First-principles data

[r2SCAN meta-GGA] HfSiO4 in Cmmm, no. 65, (010) facet, 9.8 Å slab: electron affinity χ = 5.38 eV